Calculated properties

Formula	Symmetry	Theory	Average volume per atom [A^3/atom]
Sc2AgAl	No. 63	PET-OMat-S (machine-learned potential)	20
FeGeN2	No. 194	HSE06	10
ZrWMo2Si8	No. 123	r2SCAN	14
Mg3Zr	No. 187	HISS+SOC	23